1. Ta2Hf3Ni2O13 in C2/m, no. 12: DFT-PBE site magnetic moment (max.) 1.53 μB, μ_0M_s 0.00 T, min(E_non-FM) − EFM -22 meV per magnetic atom